DFT results

## Ti₃TaNb₄Ru₈ (P4mm, tetragonal)
LDA (VWN) results
calculated Eg: 0.00 eV

## CSi₃ (R3m, rhombohedral), -2.4% isotropic strain within the (0001) plane
DFT-PBE results
calculated Eg: 0.00 eV

## CeSb (Fm-3m)
DFT-PBE results
calculated Eg: 0.00 eV
measured: band gap = 0 eV (a metal, no gap)

## Pb₅SnS₃Se₃ (Cm, monoclinic)
DFT-PBEsol results
remark: doubtful: the gap is so narrow that the bands may be crossed or inverted
calculated Eg: 0.05 eV